## GeOSe (C2)
r2SCAN+rVV10 results
layer spacing in the crystal: 5.36 Å
shortest contact between layers: 3.39 Å

## GaLiO6Si2 clinopyroxene (C2/c), Li vacancy
r2SCAN with HSE06 band edges results
remark: further charges may be stable; The perfect crystal gains by a distortion that a defect or a carrier set off in another calculation, so it is probably unstable at 0 K, and these numbers are for the undistorted form
unpaired electrons (charge 0): 1
unpaired electrons (charge -1): 0.00

## double perovskite AlO6SbSr2, (100) facet, AlSbO4-terminated, with Sr2O2 beneath and, on the other side, Sr2O2-terminated, with AlSbO4 beneath
r²SCAN results
mean surface energy: 1.41 J/m²
filled surface states above valence top: 0.48 eV
empty surface states below conduction bottom: 1.47 eV
mean tensile surface stress averaged over directions: 2.7 N/m

## NaO8PrSe2 (P-1), substitutional Zr impurity at the Pr site
DD-RSH-CAM results
remark: 4f levels left out
transition level above valence band (+1/-1): 5.17 eV
transition level below conduction band (+1/-1): 3.28 eV

## BaF7P (P-1), substitutional Na impurity at the Ba site
DD-RSH-CAM results
remark: further charges may be stable
transition level above valence band (+1/0): 2.02 eV
transition level below conduction band (+1/0): 10.78 eV
transition level above valence band (0/-1): 4.14 eV
transition level below conduction band (0/-1): 8.66 eV

## Bi2OS2 (Cmc21), (150) surface, ending in BiS over Bi
r²SCAN results
outer atoms move out from slab middle (Bi): -0.35 Å
outer atoms move out from slab middle (S): -0.05 Å

## ordered Sr0.25Ca0.75F2 (Pm-3m), (110) facet, SrCaF4-terminated, with Ca2F4 beneath, from the bulk band edges
r²SCAN results
ionization energy: 7.3 eV

## BaCaO6Sn2 (Pmn21), (100) facet, O-terminated, with O and 2 Sn beneath, from the bulk band edges
HSE06 results
electron affinity: 3.6 eV